Calculated properties

With PBEsol on HSE06 geometries, we obtain for B on N's site in BN (F-43m) (charge +3, spin 1/2, about C1 symmetry, nucleus: B with 4 N at 1.53 to 1.61 Å, 2.32 Å from the atom with the most spin) (remark: this charge is never the stable one) a ¹¹B Fermi contact term A_iso of 13.8 MHz, a ¹¹B anisotropic hyperfine constant b (A∥ = a + 2b) of 1.39 MHz, a ¹¹B quadrupolar coupling constant CQ of 1.09 MHz and a site spin magnetisation (Voronoi-cell integration) of 0.011 electrons.